Formula; Symmetry; System; Functional; Result
orthorhombic LaZn₂GaAl; Imm2; at p = 2 GPa; AM05; density of states within about 0.2 eV of the Fermi energy 0.288 states/eV per atom
tetragonal WRh₂Al; P4/mmm; ε_biax = +2% in the (100) plane; GGA-PBEsol; "density of states within about 0.2 eV of the Fermi energy 0.358 states/eV per atom; average band velocity magnitude at EF 5.515 10⁵ m/s; strain energy Es 16.94 meV per atom; average in-plane normal stress (+ tensile, − compressive) 9.709 GPa"
tetragonal MgTaCoAu; P4mm; -; LDA; "density of states within about 0.2 eV of the Fermi energy 0.773 states/eV per atom; average band velocity magnitude at EF 3.349 10⁵ m/s"
monoclinic TiNbPd₄; C2/m; lattice fixed to that of TiVPd₄; LDA; density of states within about 0.2 eV of the Fermi energy 0.713 states/eV per atom